According to r²SCAN+rVV10, C₁₅H₁₉CoO [P1̄] has a nearest-neighbour bond length d(H–C) of 1.08 Å, a nearest-neighbour bond length d(C–O) of 1.23 Å, a shortest C–C distance of 1.42 Å and a nearest-neighbour bond length d(Co–C) of 1.95 Å.
At the r²SCAN+U+rVV10 level, Ni(BF4)2 [C2/c] shows a nearest-neighbour bond length d(B–F) of 1.34 Å and a nearest-neighbour bond length d(Ni–F) of 1.99 Å.
At the DFT (r2SCAN) level, AsPd₅Zn₂ [Pbam] shows a nearest-neighbour bond length d(Pd–As) of 2.48 Å and a nearest-neighbour bond length d(Pd–Zn) of 2.56 Å.
According to DFT (r2SCAN), Ti2Pt8Ge [Immm] has a nearest-neighbour bond length d(Pt–Ge) of 2.39 Å, a nearest-neighbour bond length d(Ti–Pt) of 2.69 Å and a shortest Pt–Pt distance of 2.70 Å.
According to DFT (r2SCAN), Ga₂RhZr₆ [P6̄2m] has a nearest-neighbour bond length d(Zr–Rh) of 2.66 Å and a nearest-neighbour bond length d(Zr–Ga) of 2.94 Å.
At the DFT (r2SCAN) level, MnNb₂Ti₄ [C2/m] shows a nearest-neighbour bond length d(Ti–Mn) of 2.61 Å, a nearest-neighbour bond length d(Nb–Mn) of 2.62 Å and a shortest Ti–Ti distance of 2.79 Å.
At the r²SCAN+rVV10 level, CsP₂S₅ScSe₂ [C2] shows a nearest-neighbour bond length d(P–S) of 2.02 Å, a nearest-neighbour bond length d(P–Se) of 2.17 Å, a nearest-neighbour bond length d(Sc–S) of 2.57 Å and a nearest-neighbour bond length d(Cs–S) of 3.56 Å.
According to DFT (r2SCAN), GaMn₂Pt₅ [Pbam] has a nearest-neighbour bond length d(Pt–Ga) of 2.59 Å and a nearest-neighbour bond length d(Mn–Pt) of 2.69 Å.
According to DFT (r2SCAN), Au2NiAl [P4mm] has a nearest-neighbour bond length d(Ni–Al) of 2.43 Å, a nearest-neighbour bond length d(Au–Ni) of 2.69 Å and a nearest-neighbour bond length d(Au–Al) of 2.70 Å.
According to r²SCAN+rVV10, C₇H₅ClN₂O [P2₁/c] has a nearest-neighbour bond length d(H–N) of 1.01 Å, a nearest-neighbour bond length d(C–H) of 1.08 Å, a nearest-neighbour bond length d(C–N) of 1.31 Å, a shortest C–C distance of 1.37 Å, a nearest-neighbour bond length d(C–O) of 1.37 Å and a nearest-neighbour bond length d(C–Cl) of 1.75 Å.
According to r²SCAN+U, In₂MnNa₂O₆ [C2/m] has a nearest-neighbour bond length d(Mn–O) of 1.92 Å, a nearest-neighbour bond length d(In–O) of 2.17 Å and a nearest-neighbour bond length d(Na–O) of 2.35 Å.
At the r²SCAN+rVV10 level, NH₄SnBr₃ (ammonium tin tribromide) [R3] shows a nearest-neighbour bond length d(N–H) of 1.03 Å, a nearest-neighbour bond length d(H–Br) of 2.43 Å and a nearest-neighbour bond length d(Sn–Br) of 2.75 Å.
According to DFT (r2SCAN), Cr₈Cu₃S₁₆Sn [R3m] has a nearest-neighbour bond length d(Cu–S) of 2.27 Å, a nearest-neighbour bond length d(Cr–S) of 2.35 Å and a nearest-neighbour bond length d(Sn–S) of 2.41 Å.
According to r²SCAN+U, Cs₅F₁₂Np₂ [P1̄] has a nearest-neighbour bond length d(Np–F) of 2.28 Å and a nearest-neighbour bond length d(Cs–F) of 2.75 Å.
At the r²SCAN+U level, F₄TiTl [C2/c] shows a nearest-neighbour bond length d(Ti–F) of 1.90 Å and a nearest-neighbour bond length d(Tl–F) of 2.62 Å.
At the r²SCAN+rVV10 level, Sr2CuCl6 [P21/c] shows a nearest-neighbour bond length d(Cu–Cl) of 2.28 Å and a nearest-neighbour bond length d(Sr–Cl) of 2.93 Å.
At the DFT (r2SCAN) level, La₂MoO₆ [P2₁/c] shows a nearest-neighbour bond length d(Mo–O) of 1.90 Å and a nearest-neighbour bond length d(La–O) of 2.39 Å.
According to DFT (r2SCAN), CrFe2Zn [Cmmm] has a shortest Cr–Cr distance of 2.47 Å, a shortest Fe–Fe distance of 2.47 Å and a shortest Zn–Zn distance of 2.47 Å.
According to DFT (r2SCAN), V5Cr4Ni [P4/mmm] has a nearest-neighbour bond length d(V–Cr) of 2.51 Å and a nearest-neighbour bond length d(V–Ni) of 2.53 Å.
At the r²SCAN+rVV10 level, C₄H₅BrN₂S [Pca2₁] shows a nearest-neighbour bond length d(H–N) of 1.04 Å, a nearest-neighbour bond length d(C–H) of 1.08 Å, a nearest-neighbour bond length d(C–N) of 1.33 Å, a nearest-neighbour bond length d(C–S) of 1.66 Å and a nearest-neighbour bond length d(H–Br) of 2.16 Å.
At the r²SCAN+rVV10 level, Br₈Ga₂Hg [C2/m] shows a nearest-neighbour bond length d(Ga–Br) of 2.29 Å and a nearest-neighbour bond length d(Hg–Br) of 2.79 Å.
At the DFT (r2SCAN) level, AsCaPt₅ [R3̄] shows a nearest-neighbour bond length d(Pt–As) of 2.37 Å, a shortest Pt–Pt distance of 2.73 Å and a nearest-neighbour bond length d(Ca–Pt) of 3.06 Å.
At the DFT (r2SCAN) level, B₈FeV₁₁ [P2/m] shows a shortest B–B distance of 1.77 Å, a nearest-neighbour bond length d(V–B) of 2.25 Å and a nearest-neighbour bond length d(Fe–B) of 2.27 Å.
At the r²SCAN+rVV10 level, Rb2Tl2HgBr6 [C2/m] shows a nearest-neighbour bond length d(Hg–Br) of 2.85 Å, a nearest-neighbour bond length d(Tl–Br) of 3.22 Å and a nearest-neighbour bond length d(Rb–Br) of 3.36 Å.
At the DFT (r2SCAN) level, GeP₂Sr [I4̄2d] shows a nearest-neighbour bond length d(Ge–P) of 2.32 Å and a nearest-neighbour bond length d(Sr–P) of 3.07 Å.
According to DFT (r2SCAN), BaCa₂Mg [I4/mmm] has a nearest-neighbour bond length d(Ca–Mg) of 3.56 Å, a nearest-neighbour bond length d(Ba–Mg) of 3.60 Å and a nearest-neighbour bond length d(Ba–Ca) of 4.11 Å.
According to r²SCAN+rVV10, C₁₂H₁₆AuS₈ [P1] has a nearest-neighbour bond length d(C–H) of 1.09 Å, a shortest C–C distance of 1.37 Å, a nearest-neighbour bond length d(C–S) of 1.74 Å and a nearest-neighbour bond length d(Au–S) of 2.31 Å.
At the r²SCAN+rVV10 level, Au₂ClCs₅H [Cmcm] shows a nearest-neighbour bond length d(Cs–H) of 2.86 Å, a nearest-neighbour bond length d(Cs–Cl) of 3.27 Å and a nearest-neighbour bond length d(Cs–Au) of 3.67 Å.
At the DFT (r2SCAN) level, GaPtSc [Pnma] shows a nearest-neighbour bond length d(Pt–Ga) of 2.53 Å and a nearest-neighbour bond length d(Sc–Pt) of 2.79 Å.
According to r²SCAN+rVV10, C₁₃H₉FO₃ [P1̄] has a nearest-neighbour bond length d(H–O) of 1.02 Å, a nearest-neighbour bond length d(C–H) of 1.08 Å, a nearest-neighbour bond length d(C–O) of 1.24 Å, a nearest-neighbour bond length d(C–F) of 1.36 Å and a shortest C–C distance of 1.38 Å.
At the DFT (r2SCAN) level, Au₃Ga₃Y [P2₁/m] shows a nearest-neighbour bond length d(Au–Ga) of 2.55 Å and a nearest-neighbour bond length d(Y–Au) of 3.05 Å.
According to DFT (r2SCAN), In₂O₃ (indium oxide) [R3m] has a nearest-neighbour bond length d(In–O) of 2.03 Å.